Calculated properties

fluorinated wurtzite-phase ZnO(10-10) in a rearranged configuration with surface fluorine, at an adsorbed HF loading of 4.5/nm², in-plane supercell area: 1.34 nm2; r²SCAN+rVV10 (remark: a rebuilt layer, which a real surface needn't reach); ΔE_vac vs. the unmodified surface (referenced to the potential deep in the slab): -0.41 eV
Ba/Ta co-doped orthorhombic Pbcn HfO2 with 6.25% Ba and 12.5% Ta on the cation sites, stress-free, Hf26Ta4Ba2O64 SQS supercell, one configuration; r²SCAN+rVV10 (remark: not checked against measurements); relative energy (polar Pca2_1 phase = 0): -10.5 meV per formula unit
amorphous In-Ga oxide (In:Ga = 3:1), nearest metal to an H on metal at an O vacancy holding one H (charge -1; with two electrons trapped on metals); HSE06 ΔSCF on r²SCAN geometries (remark: not checked against measurements; a learned potential made the glass; without the cell's charged background, about 0.2 eV higher per unit of positive charge; most sites may ionize in a larger cell; some sites aren't minima in HSE06; some sites include a lasting rearrangement of the glass; most sites are probably less stable than at charge +1); Ga 2p core-level shift (CLS) averaged over 7 Ga sites and referenced to the mean Ga binding energy in the defect-free film: -0.05 eV; ΔE_B(Ga 2p) relative to the Ga average in the defect-free film (minimum of 7 Ga sites): -0.25 eV; Ga 2p binding energy minus its mean over Ga atoms in the defect-free film, highest of 7 sites where the atom in question is Ga: 0.16 eV
the aqueous cleavage of the Si-O bond of SiH(CH3)2-OSiH3 (a cluster model of a silylated oxide or low-k film) by HF2⁻, 3 further explicit waters, etchant at 1 mol/L, associative path; LC-ωPBE-D3(BJ)/SMD//B3LYP-D4 (remark: this method missed its lab check; the change with temperature is unreliable); log10 of the Eyring rate constant per bond (s⁻¹) at 80 °C and 1 M etchant: -0.6